AgAu$_5$Se$_3$ in P6$_3$/mcm, no. 193 was studied in r2SCAN+rVV10, where its magnetic moment per atom equals 0.00 μ_B/atom.